Computed values

crystal, case, functional, remark, molecular adsorption energy (negative if bound) [eV]
bare TiN(100), "Mo(CO)6 adsorbed on a full inhibitor layer of butanal (bound by butanal → C4H7O* + ½ H2; 5.6 per nm²), less one molecule per cell,, 1.78 nm² cell", r²SCAN+rVV10, not checked against measurements, -0.57
clean Ru(0001) surface, "TiBr4 adsorbed on a full inhibitor layer of aniline (bound by aniline → C6H6N* + ½ H2; 1.9 per nm²), less one molecule per cell,, 1.57 nm² supercell", optB88-vdW//r²SCAN+rVV10, not checked against measurements; a better pose may have been missed, -1.26
clean Ir(111) surface, "bis(cyclopentadienyl)ruthenium adsorbed, 1.02 nm² supercell", RPBE//r²SCAN+rVV10, not checked against measurements; crowded by its periodic images; the adsorbed molecule has a nearly broken bond, 0.31
"methylated amorphous SiO2 (a model of SiOCH), with 2.8 Si-CH3 and 1.4 OH per nm²", "bis(1-dimethylamino-2-propoxo)nickel adsorbed on a full inhibitor layer of (dimethylamino)trimethylsilane (bound by SiMe3(NMe2) + H* → SiC3H9* + C2H7N; 0.7 per nm²), 1.45 nm² cell", optB88-vdW//r²SCAN+rVV10, not checked against measurements; one patch of a glass that a learned potential made; the slab may have a lower form, -1.20
clean Mo(110) surface, "MoO2Cl2 adsorbed on a full inhibitor layer of pyridine (bound by pyridine → C5H4N* + ½ H2; 4.6 per nm²), 1.54 nm² supercell", r²SCAN+rVV10, "not checked against measurements; it binds more strongly between the inhibitors; the adsorbed precursor is ionized, so this holds only at about one per cell", -1.30
clean W(110) surface, "MoOCl4 adsorbed on a full inhibitor layer of butanethiol (bound by BuSH → C4H9S* + ½ H2; 6.1 per nm²), less one molecule per cell,, 1.48 nm² supercell", optB88-vdW//r²SCAN+rVV10, not checked against measurements; the reference layer relaxed to a lower form, -3.61
"Si0.5Ge0.5(100) with OH on the Si end and H on the Ge end of each dimer, placed on alternate sides of the row", "bis(ethylcyclopentadienyl)ruthenium adsorbed on a full inhibitor layer of (dimethylamino)trimethylsilane (bound by SiMe3(NMe2) + H* → SiC3H9* + C2H7N; 3.3 per nm²), 1.22 nm² supercell", ωB97M-V//r²SCAN+rVV10, not checked against measurements; one random arrangement of the alloy, -0.65
"Ge(100)-(2×1), with one H on each dimer atom", "tricarbonyl(trimethylenemethane)ruthenium adsorbed, 1.28 nm² cell", optB88-vdW//r²SCAN+rVV10, not checked against measurements, -0.52